Simulation summary

With HSE06, with the vacuum from r2SCAN+rVV10, we obtain for the (010) surface plane of monoclinic AgW₂SbO₈ [#12] an E_vac − E_VBM (HSE06) of 6.46 eV and a HSE06 electron affinity of the most stable surface of 3.20 eV. Calculations on orthorhombic Ti₃GeO₈ [#21] (element: Ti) with r2SCAN, initial state alone yield an average Ti 2p3/2 binding energy in the initial-state approximation of 453.59 eV and a largest initial-state Ti 2p3/2 core-level shift between any two sites of 0.03 eV.